{"formula": "PbZrO3", "sg": "Pbam", "case": "Mo on Zr's site", "xc": "DFT-r2SCAN", "distance from the Mo atom to its nearest neighbour, O (charge +2) [Å]": 1.83, "displacement of the Mo atom from the lattice site (charge +2) [Å]": 0.07, "distance from the Mo atom to its nearest neighbour, O (charge +1) [Å]": 1.83, "displacement of the Mo atom from the lattice site (charge +1) [Å]": 0.03, "distance from the Mo atom to its nearest neighbour, O (charge 0) [Å]": 1.97, "displacement of the Mo atom from the lattice site (charge 0) [Å]": 0.05}